Calculated properties

According to TASK on r²SCAN+rVV10 geometries, ferroelectric orthorhombic (Pca2_1) Hf0.5Zr0.5O2(001) sandwiched between RuAl(110) electrodes under short-circuit conditions (8 cation planes thick, ordered alloy, CsCl-type RuAl strained to fit the film, abrupt single-domain model, polarization counted from cubic fluorite, with 1/2 O removed for each outermost cation at its top interface, at the bottom electrode) (remark: the same calculation in r2SCAN+rVV10 missed its lab check; includes any change in the interface's bonding) has a switching-induced shift of the electron injection barrier (P away from minus toward the electrode) of -0.11 eV.
According to r2SCAN, Cl-doped ZnSe (F-43m, 6.9×10²⁰ cm⁻³, 3.12% of Se sites substituted) (periodically repeated neutral dopants, lattice constants fixed at the undoped r2SCAN values, no SOC) (remark: not checked against measurements) has a doped-to-undoped band velocity ratio at the Fermi surface, corrected for supercell band folding of 0.97, a Bloch character of the unfolded band at the Fermi energy of 92 %, a fraction of the band's weight on chlorine at the Fermi surface of 2.8 % and a host band weight on the substitution site before doping (at the Fermi surface) of 1.7 %.
At the rev-vdW-DF2 level, SiH(CH3)3 adsorbed on a (0001) ruthenium surface already carrying 2.5 acetylacetonate groups per square nanometer (1.59 nm² cell, acac: acetylacetonate) shows a net adsorbate charge (Bader partitioning of the electron density) of 0.00 e, an adsorbate-induced work function change of 0.23 eV and a highest adsorbate normal-mode frequency (harmonic approximation) of 3011 cm-1.
According to r²SCAN with a full core hole, an O atom (neighbours Zn at 1.92 Å (which has 4 O), In at 2.03 Å (5 O), In at 2.11 Å (6 O)) in In-Ga-Zn oxide (amorphous, 3:1:2 metal atomic ratio) (pristine, quenched model 6, 1 eV broadening, energies calibrated against the measured ZnO peak) (remark: such values missed their lab check; a learned potential made the glass) has an O K-edge onset energy (σ = 0.25 Mb) of 531.46 eV, a spectral centroid Ec of the oxygen K-edge absorption in the range 528 to 548 eV of 538.17 eV, an energy of the 1st of 3 peaks in the oxygen K-edge X-ray absorption spectrum of 533.6 eV, an O K-edge absorption peak energy (2nd of 3 peaks) of 536.2 eV and an O K-edge XANES peak position (peak 3 of 3) of 546.5 eV.